Simulation summary

Within HSE, a Si atom (bonded to 3 O at 1.56 to 1.58 Å; 2.3 Å from the defect's centre; 5.8 Å into the amorphous SiO2 from the interface at the Si face (0001) of 4H-SiC) at an O vacancy (charge +2; 3.9 Å into the amorphous SiO2 from the interface at the Si face (0001) of 4H-SiC) in a stack of nitrided SiO2 film on the polar 4H-SiC surfaces (remark: one small model of the interface) is found to have a ground-state IAO charge of Si of 1.92 e.
ZrO2 + 3.12 at.% Si + 3.12 at.% Ti (cation basis), orthorhombic Pbca, antipolar (stress-free, Zr30SiTiO64 SQS supercell, one configuration) was studied in r²SCAN (remark: not checked against measurements; the polar phase is strongly distorted), where its relative energy (polar Pca2_1 phase = 0) equals 14.5 meV per formula unit.